Calculated properties

r²SCAN gives the (011) surface of Ge<sub>12</sub>Si<sub>12</sub>O<sub>47</sub>Te (space group P1) a γ<sub>surf</sub> of 0.87 J/m2.

r²SCAN predicts that the (0001) surface of Ru<sub>8</sub>Cu (space group P-3m1) has a γ<sub>surf</sub> of 1.60 J/m2.

r²SCAN+rVV10 predicts that the (111) surface of Cs<sub>2</sub>Cu<sub>2</sub>MgI<sub>6</sub> (space group P2<sub>1</sub>/m) has a γ<sub>surf</sub> of 0.23 J/m2.

r²SCAN gives the (0001) surface of Li<sub>2</sub>AgSc<sub>3</sub>S<sub>6</sub> (space group P31m) (remark: perhaps lowered by a distortion) a γ<sub>surf</sub> of 0.48 J/m2.

r²SCAN gives the (010) surface of Ta<sub>3</sub>Ir<sub>12</sub>Ge<sub>2</sub> (space group C222) a γ<sub>surf</sub> of 0.75 J/m2.

r²SCAN gives the (103) surface of CsZr2N3 (space group I4/mmm) (remark: may be polar) a γ<sub>surf</sub> of 1.81 J/m2.

r²SCAN+rVV10 gives the (21-30) surface of 4H polytype of InAs a γ<sub>surf</sub> of 0.70 J/m2. When InAs (F-43m) is measured, the surface energy is 0.43 J/m² (single crystal, (110) face, indentation).

r²SCAN+rVV10 gives the (110) surface of CsAgTe (space group Cmcm) (remark: perhaps lowered by a distortion) a γ<sub>surf</sub> of 0.22 J/m2.